- MgCN2 in R-3m, -1% uniaxial deformation along [0001]: GGA-PBEsol average electron effective mass 0.95 mₑ
- LiNbSe3 in R-3: r²SCAN E_f -0.99 eV per atom
- ZrTi3Ge2 in Fmm2, +1.6% uniaxial deformation along [100]: r²SCAN first-shell Ge bond distance (max.) 2.764 angstrom, ⟨ε_⊥⟩ -0.396 %
- HfOSe in P4/nmm: MACE-MPA-0 (machine-learned potential) mean atomic volume 14.6 Å3/atom
- LiCuAlGaSe4 in Ama2: r2SCANh (remark: doubtful: it includes the strain energy of another functional's geometry) total energy with respect to the I-4-ordered phase 2.123 meV/atom
- RuAgF6 in R-3: HSE06 c 15.22 angstrom, mean distance to the closest neighbouring atom 1.938 angstrom, shortest bond length from F to its first coordination sphere 1.863 angstrom, first-shell F bond distance (max.) 1.863 angstrom
- Au2GaSn2 in Cmc2_1, +2.4% uniaxial deformation along [010]: HSE12s average DOS within approximately ±0.2 eV of the Fermi level 0.221 states/eV per atom, strain energy per atom 3.307 meV/atom, σ (uniaxial, tension positive) 1.842 GPa
- CsMg2Hg2As3 in Pmmm: revTPSS theoretical direct gap E_g,dir 0.155 eV
- SrVF6 in R-3m, spins alternating (10-10) planes: r²SCAN (remark: doubtful: it includes the strain energy of another functional's geometry) total energy referenced to the ferromagnetically initialised calculation -13.19 meV per V atom
- Mo5Fe in C2/m: r²SCAN average DOS within approximately ±0.2 eV of the Fermi level 0.719 states/eV per atom, degree of spin polarisation around E_F 25.42 %, maximum local spin moment 2.805 μB
- HgSnSTe in P2_1/m: r²SCAN E_f -0.19 eV per atom
- CsNa2P in Fm-3m: GGA-PBEsol (remark: without LO-TO splitting) highest phonon wavenumber at q = 0 (without LO–TO splitting) 141 1/cm